First-principles data

Q: What does DFT-r2SCAN give for FrCsAg2Te2 (space group P-3m1)?
A: The frequency of the lowest Γ-point optical mode (negative values denote imaginary frequencies) is 34.28 cm⁻¹.

Q: What does r2SCAN+rVV10 give for BaCu2P4 (space group Fddd)?
A: The formation enthalpy is -0.37 eV/atom.